## α-quartz SiO2 (space group P3221), Sc on Si's site, net spin 2 μB at charge +1 and 1 μB at charge 0, in a metastable form at charge +1
HSE06 results
remark: the same atoms are lower as another defect; such energies were too low in their lab check
vertical emission energy for radiative capture of an electron by the defect in charge state +1: 6.24 eV
vertical optical ionization energy, hole to the valence band, initial charge state +1: 1.58 eV

## θ-alumina, Na at an interstitial site (Na_i), in the lowest form on its migration path
HSE06 results
remark: a rival form or path lies close; not checked against measurements
relaxation volume (charge state +1, electron reservoir at the VBM): 11.9 Å^3
Ω_rel for q = +1 with E_F at the conduction-band minimum: 19.2 Å^3

## C3≡Si• dangling bond near the SiO2/4H-SiC polar-face interfaces, model 3, 0.6 Å into the 4H-SiC from interface 1, the Si face, (0001), of 4H-SiC against SiO2, total charge +1, reaction: Si-H + H in a bond of the channel → bare Si + H2
r2SCAN + harmonic transition-state theory results
remark: one path at one site in one model; only H's modes are counted; no tunnelling; the same calculation in HSE06 missed its lab check
KIE (k_H/k_D) of the forward reaction at 125 °C: 2.7
KIE (k_H/k_D) of the forward reaction at 400 °C: 1.9
reverse-rate isotope ratio, H over D, at T = 125 °C: 1.8
reverse-rate isotope ratio, H over D, at T = 400 °C: 1.9

## an extra Mg atom in amorphous SiO2 of low density, charge +1, mean over cells' lowest sites
r2SCAN results
remark: this method missed its lab check; the glass is a bond-switching model
first-neighbour distance of the Mg atom: 1.98 Å